According to rev-vdW-DF2//r2SCAN+rVV10, the etch step (*Ge)(*Si)SiF2 + F2(g) → (*Si)SiF3 + *GeF (F2 breaking the Si-Ge back bond; once the site has reacted with 1 F2; Ge in place of one of the site's Si neighbours) on (2×1) Si(100) with F on every dimer atom, one each (simulation cell with a 1.18 nm² cross-section parallel to the surface) (remark: not checked against measurements) has an adsorption energy of the unreacted molecule (negative = exothermic) of -0.11 eV and a best-site reaction energy, ΔEr, with the separated reactants as the zero of energy of -6.84 eV.